First-principles data

We ran r²SCAN on spinel CdCr2S4 and found that its shear modulus is 34 GPa and its Young's modulus is 92 GPa.
When CaLaFeO4 (space group P4/nmm) is calculated with HSE06, the formation energy is -2.76 eV/atom.
We ran r²SCAN+rVV10 on Sb2B3N3TeBr (space group P321) and found that its formation energy is -0.93 eV/atom.
When Ag3In(PO4)2 (space group C2/m) is calculated with G0W0@r²SCAN, the least direct gap by G0W0 from r2SCAN is 3.89 eV and the excess of the least direct gap over the band gap by G0W0 from r2SCAN is 0.33 eV.
We ran r²SCAN on CaLaPtAuAs2 (space group Pmma) and found that its bulk modulus is 87 GPa.
We ran LAK on ordered Rb0.25K0.75Si (space group P-43n) and found that its formation energy is -0.11 eV/atom.
We ran r²SCAN on MgGa2C2 (space group P-3m1) and found that its formation energy is 0.10 eV/atom.
We ran r²SCAN on NiB8 (space group C2/m) and found that its density is 3.55 g/cm³, its energy above competing phases is 86 meV/atom, its cohesive energy is 5.99 eV/atom and its states at Fermi level is 0.10 per eV per atom.
We ran r²SCAN on Ru2AgGe (space group P63/mmc) and found that its density is 10.70 g/cm³, its energy above competing phases is 372 meV/atom, its cohesive energy is 4.60 eV/atom and its states at Fermi level is 0.71 per eV per atom.
We ran rev-vdW-DF2 on ordered GeSe0.5S0.5 (space group P21/m) and found that its formation energy is -0.28 eV/atom.
When CaBi2SiO6 (space group Cmc21) is calculated with r²SCAN+rVV10, the formation energy is -2.33 eV/atom.
We ran r²SCAN+U on Ni2ScNbO6 (space group P-1) and found that its computed band gap is 2.08 eV.
We ran r²SCAN on La4O5 (space group P-3m1) and found that its density is 6.36 g/cm³, its energy above competing phases is 8 meV/atom, its cohesive energy is 6.73 eV/atom and its states at Fermi level is 0.06 per eV per atom.
We ran r²SCAN+rVV10 on Cd5MnO4(OH)7F2 (space group P3m1) and found that its shear modulus is 10 GPa and its Young's modulus is 27 GPa.
We ran r²SCAN on a (221)-oriented surface of NbFe4Si2 (space group P42/mnm) and found that its surface energy is 2.15 J/m2.
We ran r²SCAN on GaMo3N5 (space group Cmcm) and found that its density is 7.56 g/cm³, its energy above competing phases is 130 meV/atom, its cohesive energy is 5.30 eV/atom and its states at Fermi level is 0.05 per eV per atom.
When Cu8NiTa10F60 (space group I4/m) is calculated with r²SCAN+U, the volume is 24.4 Å³/atom.
When Cs2K2LiInSn3 (space group Cc) is calculated with r²SCAN, the density is 3.71 g/cm³, the energy above competing phases is 10 meV/atom and the cohesive energy is 2.22 eV/atom.
When La3CuS5 (space group P63/mcm) is calculated with rev-vdW-DF2, the formation energy is -1.94 eV/atom.
We ran PBEsol on Mo2Re2H3 (space group Pbam) and found that its formation energy is -0.07 eV/atom.
We ran HSE06 on C3N (space group C2/m) and found that its computed least direct gap is 2.15 eV.
We ran r²SCAN+rVV10 on ScSb3S6 (space group Pbam) and found that its formation energy is -0.78 eV/atom.
When SrZr2N2S2 (space group Immm) is calculated with r²SCAN, the net magnetic moment is 0.00 μB/atom.
We ran r²SCAN on a (11-20)-oriented surface of MnFe2Sb3 (space group P63/mcm) and found that its work function is 4.37 eV.
When Nb2Fe (space group P42/mnm) is calculated with PBEsol, the largest atomic moment is 1.45 μB, the magnetisation is 0.00 T, the size of the spin polarisation at Fermi level is 0.00 % and the lead of parallel spins over the best other order is -11 meV per magnetic atom.
When Y2NbS5 (space group C2/c) is calculated with r²SCAN+rVV10, the formation energy is -1.88 eV/atom.
When Au4Si (space group I-42m) (no spin) is calculated with r²SCAN, the formation energy is -0.02 eV/atom.
We ran r²SCAN on CaSc2O4 (space group Fd-3m) (substrate: GaN(0001)) and found that its strain at the best simple match to GaN(0001) is 0.7 %, its strain at the best match to GaN(0001) that keeps its symmetry is 0.7 %, its strain at the best simple match to GaN(0001) that keeps its symmetry is 0.7 % and its smallest cell that fits GaN(0001) within 2% is 35 Å².
When CoGaNbO6 (space group P321) is calculated with r²SCAN+U, the computed least direct gap is 0.67 eV.
We ran HSE06 on MgInAsTe (space group Pmn21) and found that its computed least direct gap is 1.58 eV.
When a (100)-oriented surface of InSe (space group I4/m) is calculated with r²SCAN+rVV10, the surface energy is 0.45 J/m2.
We ran r²SCAN on Na3CaW4N8 (space group R3m) and found that its volume is 11.2 Å³/atom.